Computed values

Compound  Space group  Method  Remark  Magnetic moment [Bohr magnetons per atom]
Fe5Li9O14  P1  r2SCAN+U  the magnetic order is undecided  0.1
F8GeTh  Cm  r2SCAN+rVV10  -  0.0
Ca3LaMn3O9  P1  r2SCAN+U  -  0.0
Au3Br6La  R-3  PBE  -  0.0
Ga2Mn3O8  C2/m  r2SCAN  -  0.0
GaScZn  P63/mmc  r2SCAN  -  0.0
BeI4Mg  I41/a  r2SCAN+rVV10  -  0.0
LuAgF4  Pnma  HSE06  -  0.0
Cu2O5S2Sc2Sr3  I4/mmm  r2SCAN+rVV10  -  0.0
Mg(OH)2·H2O  P21  r2SCAN+D3  -  0.0
Na4O6Ti3  R-3m  r2SCAN  the magnetic order is undecided  0.1
CuNaS  Pnma  r2SCAN  -  0.0